Within HISS, an In vacancy adjacent to substitutional Mo on the In site in bixbyite indium sesquioxide (In sites with 6 O ligands, mean bond length 2.19 Å, and 6 O ligands, mean bond length 2.19 Å, net spin moment 0 μB when the charge is +2 and 1 μB when it is +1, metastable geometry at charge +1) (remark: one charge is never the lowest (negative U); such values missed their lab check) is found to have a relaxation energy (charge +2, from the geometry of charge +1) of 1.16 eV, a Huang Rhys factor (charge +2, from the geometry of charge +1) of 31, an effective phonon energy (charge +2, along the +2/+1 configuration coordinate) of 33 meV, a relaxation energy (charge +1, from the geometry of charge +2) of 1.31 eV, a Huang Rhys factor (charge +1, from the geometry of charge +2) of 37 and an effective phonon energy (charge +1, along the +2/+1 configuration coordinate) of 33 meV.

Within r2SCAN, the O self-interstitial in ordered Hf₀.₅Zr₀.₅O₂ (Pc, no. 7) (overall spin moment 0 μB when the defect charge is 0, 1 μB when it is -1) (remark: a lower electronic state was found; one charge is never the lowest (negative U); from an extrapolated curve; such values missed their lab check) is found to have a relaxation energy (charge -1, from the geometry of charge 0) of 3.54 eV and a Huang Rhys factor (charge -1, from the geometry of charge 0) of 86.

Within DD-RSH-CAM, C at a substitutional site in trigonal tellurium (remark: an unsure finite-size correction; a charge may not be stable; unreliable, as a larger cell changes the relaxation energy greatly; this method missed its lab check on levels) is found to have a relaxation energy (hole capture at charge -2) of 0.14 eV.

Zr on Al's site in alpha-Al2O3 (R-3c) (net spin 1 μB at charge 0 and 2 μB at charge -1) was studied in HSE06 (remark: such values missed their lab check), where its relaxation energy (charge 0, from the geometry of charge -1) equals 1.13 eV, its Huang Rhys factor (charge 0, from the geometry of charge -1) equals 15, its effective phonon energy (charge 0, along the 0/-1 configuration coordinate) equals 67 meV, its relaxation energy (charge -1, from the geometry of charge 0) equals 1.14 eV, its Huang Rhys factor (charge -1, from the geometry of charge 0) equals 15 and its effective phonon energy (charge -1, along the 0/-1 configuration coordinate) equals 65 meV.

Within r2SCAN, Ag on C's site in C (Fd-3m) (net spin 2 μB at charge +1 and 3 μB at charge 0) (remark: the spin is unsure; such values missed their lab check) is found to have a relaxation energy (charge +1, from the geometry of charge 0) of 0.15 eV, a Huang Rhys factor (charge +1, from the geometry of charge 0) of 4.0, an effective phonon energy (charge +1, along the +1/0 configuration coordinate) of 37 meV, a relaxation energy (charge 0, from the geometry of charge +1) of 0.14 eV, a Huang Rhys factor (charge 0, from the geometry of charge +1) of 3.9 and an effective phonon energy (charge 0, along the +1/0 configuration coordinate) of 35 meV.

Within DD-r²SCAN, substitutional Se on the O site in monoclinic gallia (O site type: 4 × Ga at mean 2.01 Å, spin polarization 1 μB at q = +5 and 0 μB at q = +4) (remark: it has rearranged away from the named sites; one charge is never the lowest (negative U); an unsure charge correction; such values missed their lab check) is found to have a relaxation energy (charge +5, from the geometry of charge +4) of 1.28 eV, a Huang Rhys factor (charge +5, from the geometry of charge +4) of 36, an effective phonon energy (charge +5, along the +5/+4 configuration coordinate) of 30 meV, a relaxation energy (charge +4, from the geometry of charge +5) of 1.55 eV, a Huang Rhys factor (charge +4, from the geometry of charge +5) of 41 and an effective phonon energy (charge +4, along the +5/+4 configuration coordinate) of 33 meV.

Within r2SCAN, substitutional Ir on the Al site in wurtzite aluminium nitride (overall spin moment 0 μB when the defect charge is +2, 1 μB when it is +1) (remark: such values missed their lab check) is found to have a relaxation energy (charge +2, from the geometry of charge +1) of 0.68 eV, a Huang Rhys factor (charge +2, from the geometry of charge +1) of 12, an effective phonon energy (charge +2, along the +2/+1 configuration coordinate) of 47 meV, a relaxation energy (charge +1, from the geometry of charge +2) of 0.72 eV, a Huang Rhys factor (charge +1, from the geometry of charge +2) of 13 and an effective phonon energy (charge +1, along the +2/+1 configuration coordinate) of 48 meV.

An interstitial F atom adjacent to a Si vacancy in 4H-carborundum (hexagonal Si site, spin moment 1 μB in charge state 0 and 2 μB in charge state -1) was studied in DD-r²SCAN (remark: the spin is unsure; may be a broken-symmetry spin state; such values missed their lab check), where its relaxation energy (charge 0, from the geometry of charge -1) equals 0.43 eV, its Huang Rhys factor (charge 0, from the geometry of charge -1) equals 9.0, its effective phonon energy (charge 0, along the 0/-1 configuration coordinate) equals 42 meV, its relaxation energy (charge -1, from the geometry of charge 0) equals 0.28 eV, its Huang Rhys factor (charge -1, from the geometry of charge 0) equals 6.2 and its effective phonon energy (charge -1, along the 0/-1 configuration coordinate) equals 36 meV.

A N vacancy adjacent to substitutional O on the N site in beta-trisilicon tetranitride (P6₃/m, no. 176) (on N bonded to 3 Si at 1.73 Å on average and N bonded to 3 Si at 1.74 Å on average, magnetization 1 μB per cell at charge -1 and 0 μB per cell at charge -2) was studied in DD-r²SCAN (remark: such values missed their lab check), where its relaxation energy (charge -1, from the geometry of charge -2) equals 1.02 eV, its Huang Rhys factor (charge -1, from the geometry of charge -2) equals 27, its effective phonon energy (charge -1, along the -1/-2 configuration coordinate) equals 33 meV, its relaxation energy (charge -2, from the geometry of charge -1) equals 0.87 eV, its Huang Rhys factor (charge -2, from the geometry of charge -1) equals 20 and its effective phonon energy (charge -2, along the -1/-2 configuration coordinate) equals 36 meV.

Within HSE06, W on Hf's site next to a vacancy of Hf in monoclinic HfO2 (P21/c) (net spin 0 μB at charge 0 and 1 μB at charge -1) (remark: one charge is never the lowest (negative U); from an extrapolated curve; such values missed their lab check) is found to have a relaxation energy (charge 0, from the geometry of charge -1) of 2.87 eV.

An interstitial H atom in rutile titanium(IV) oxide (P4₂/mnm, no. 136) (overall spin moment 0 μB when the defect charge is +1, 1 μB when it is 0) was studied in HISS (remark: depends on the cell's size; such values missed their lab check), where its relaxation energy (charge +1, from the geometry of charge 0) equals 1.18 eV, its Huang Rhys factor (charge +1, from the geometry of charge 0) equals 21, its effective phonon energy (charge +1, along the +1/0 configuration coordinate) equals 51 meV and its effective phonon energy (charge 0, along the +1/0 configuration coordinate) equals 49 meV.

Within DD-r²SCAN, Os on Ga's site in zinc-blende GaP (F-43m) (net spin 1 μB at charge 0 and 2 μB at charge -1) (remark: the spin is unsure; such values missed their lab check) is found to have a relaxation energy (charge 0, from the geometry of charge -1) of 0.18 eV, a Huang Rhys factor (charge 0, from the geometry of charge -1) of 9.3, an effective phonon energy (charge 0, along the 0/-1 configuration coordinate) of 17 meV, a relaxation energy (charge -1, from the geometry of charge 0) of 0.17 eV, a Huang Rhys factor (charge -1, from the geometry of charge 0) of 9.0 and an effective phonon energy (charge -1, along the 0/-1 configuration coordinate) of 17 meV.

Within HISS, interstitial H in h-BN (P63/mmc) (net spin 0 μB at charge +1 and 1 μB at charge 0) (remark: one charge is never the lowest (negative U); such values missed their lab check) is found to have a relaxation energy (charge +1, from the geometry of charge 0) of 3.61 eV, a Huang Rhys factor (charge +1, from the geometry of charge 0) of 17, an effective phonon energy (charge +1, along the +1/0 configuration coordinate) of 210 meV, a relaxation energy (charge 0, from the geometry of charge +1) of 1.44 eV, a Huang Rhys factor (charge 0, from the geometry of charge +1) of 20 and an effective phonon energy (charge 0, along the +1/0 configuration coordinate) of 69 meV.

Within HSE06, substitutional Sc on the Mg site in rock-salt magnesium monoxide (overall spin moment 0 μB when the defect charge is +1, 1 μB when it is 0) (remark: from an extrapolated curve; such values missed their lab check) is found to have a relaxation energy (charge 0, from the geometry of charge +1) of 1.28 eV and a Huang Rhys factor (charge 0, from the geometry of charge +1) of 16.

C on O's site in hexagonal La2O3 (P-3m1) (net spin 2 μB at charge 0 and 1 μB at charge -1) was studied in r2SCAN (remark: such values missed their lab check), where its relaxation energy (charge 0, from the geometry of charge -1) equals 0.69 eV, its Huang Rhys factor (charge 0, from the geometry of charge -1) equals 21, its effective phonon energy (charge 0, along the 0/-1 configuration coordinate) equals 24 meV, its relaxation energy (charge -1, from the geometry of charge 0) equals 0.70 eV, its Huang Rhys factor (charge -1, from the geometry of charge 0) equals 21 and its effective phonon energy (charge -1, along the 0/-1 configuration coordinate) equals 25 meV.

Substitutional Ge on the Y site in cubic yttrium(III) oxide (Ia3̄, no. 206) (Y site type: 6 × O at mean 2.28 Å, spin polarization 0 μB at q = +1 and 1 μB at q = 0) was studied in HSE06 (remark: one charge is never the lowest (negative U); such values missed their lab check), where its relaxation energy (charge +1, from the geometry of charge 0) equals 2.48 eV.

An interstitial Ta atom in wurtzite gallium mononitride (overall spin moment 0 μB when the defect charge is +3, 1 μB when it is +2) was studied in HSE06 (remark: the same atoms are lower as another defect; such values missed their lab check), where its relaxation energy (charge +3, from the geometry of charge +2) equals 0.65 eV, its Huang Rhys factor (charge +3, from the geometry of charge +2) equals 27, its effective phonon energy (charge +3, along the +3/+2 configuration coordinate) equals 20 meV, its relaxation energy (charge +2, from the geometry of charge +3) equals 0.62 eV, its Huang Rhys factor (charge +2, from the geometry of charge +3) equals 35 and its effective phonon energy (charge +2, along the +3/+2 configuration coordinate) equals 14 meV.

Substitutional Au on the Zn site in zinc-blende ZnS (overall spin moment 2 μB when the defect charge is +1, 1 μB when it is 0) was studied in r2SCAN (remark: from an extrapolated curve; such values missed their lab check), where its relaxation energy (charge +1, from the geometry of charge 0) equals 0.15 eV and its Huang Rhys factor (charge +1, from the geometry of charge 0) equals 10.

An As vacancy adjacent to a Ga-on-As antisite defect in zinc-blende gallium monoarsenide (μ_tot(q = -2) = 1 μB, μ_tot(q = -3) = 0 μB, q = -2 in a metastable atomic configuration) was studied in HISS (remark: one charge is never the lowest (negative U); the same atoms are lower as another defect; such values missed their lab check), where its relaxation energy (charge -2, from the geometry of charge -3) equals 0.21 eV, its Huang Rhys factor (charge -2, from the geometry of charge -3) equals 14, its effective phonon energy (charge -2, along the -2/-3 configuration coordinate) equals 15 meV, its relaxation energy (charge -3, from the geometry of charge -2) equals 0.28 eV, its Huang Rhys factor (charge -3, from the geometry of charge -2) equals 16 and its effective phonon energy (charge -3, along the -2/-3 configuration coordinate) equals 18 meV.

Within DD-r²SCAN, F on O's site next to Hf on Si's site in alpha-quartz SiO2 (P3221) (net spin 1 μB at charge 0 and 0 μB at charge -1, in a metastable form at charge -1) (remark: it has rearranged away from the named sites; one charge is never the lowest (negative U); such values missed their lab check) is found to have a relaxation energy (charge 0, from the geometry of charge -1) of 1.97 eV and a relaxation energy (charge -1, from the geometry of charge 0) of 2.19 eV.

Within HSE06, substitutional Mg on the Ge site in alpha-quartz germanium oxide (P3₁21, no. 152) (overall spin moment 1 μB when the defect charge is +1, 0 μB when it is 0) (remark: it has rearranged away from the named sites; the same atoms are lower as another defect; such values missed their lab check) is found to have a relaxation energy (charge +1, from the geometry of charge 0) of 1.10 eV, a Huang Rhys factor (charge +1, from the geometry of charge 0) of 30, an effective phonon energy (charge +1, along the +1/0 configuration coordinate) of 30 meV, a relaxation energy (charge 0, from the geometry of charge +1) of 1.46 eV, a Huang Rhys factor (charge 0, from the geometry of charge +1) of 38 and an effective phonon energy (charge 0, along the +1/0 configuration coordinate) of 34 meV.

Substitutional Sb on the Zn site in wurtzite zinc monoxide (P6₃mc, no. 186) (μ_tot(q = +3) = 0 μB, μ_tot(q = +2) = 1 μB, q = +2 in a metastable atomic configuration) was studied in DD-r²SCAN (remark: one charge is never the lowest (negative U); such values missed their lab check), where its relaxation energy (charge +3, from the geometry of charge +2) equals 1.13 eV, its Huang Rhys factor (charge +3, from the geometry of charge +2) equals 20, its effective phonon energy (charge +3, along the +3/+2 configuration coordinate) equals 55 meV, its effective phonon energy (charge +2, along the +3/+2 configuration coordinate) equals 40 meV and its emission width at 0 K (hole capture at charge +2) equals 0.60 eV.

Within DD-r²SCAN, substitutional Pt on the In site in zinc-blende indium monophosphide (F4̄3m, no. 216) (overall spin moment 2 μB when the defect charge is +1, 3 μB when it is 0) (remark: the spin is unsure; such values missed their lab check) is found to have a relaxation energy (charge +1, from the geometry of charge 0) of 0.12 eV, a Huang Rhys factor (charge +1, from the geometry of charge 0) of 7.4, an effective phonon energy (charge +1, along the +1/0 configuration coordinate) of 13 meV, a relaxation energy (charge 0, from the geometry of charge +1) of 0.14 eV, a Huang Rhys factor (charge 0, from the geometry of charge +1) of 8.1 and an effective phonon energy (charge 0, along the +1/0 configuration coordinate) of 15 meV.

Substitutional Ti on the Mo site in molybdenite (molybdenum(IV) sulfide) (P6₃/mmc, no. 194) (overall spin moment 0 μB when the defect charge is 0, 1 μB when it is -1) was studied in HSE06 (remark: such values missed their lab check), where its relaxation energy (charge 0, from the geometry of charge -1) equals 0.01 eV, its Huang Rhys factor (charge 0, from the geometry of charge -1) equals 0.34, its effective phonon energy (charge 0, along the 0/-1 configuration coordinate) equals 23 meV, its relaxation energy (charge -1, from the geometry of charge 0) equals 0.01 eV, its Huang Rhys factor (charge -1, from the geometry of charge 0) equals 0.35 and its effective phonon energy (charge -1, along the 0/-1 configuration coordinate) equals 24 meV.